Within rev-vdW-DF2, SiMeCl3 adsorbed on bare cubic TaN(100), distorted (intact molecule, surface coverage 0.65 nm^-2) (remark: may include a relaxation of the slab itself; the thin slab distorts; the surface is metastable, as it has a lower form; at best metastable, as a reacted form is lower in r2SCAN+rVV10) is found to have a shortest adsorbate–surface Cl–Ta distance of 2.55 Å.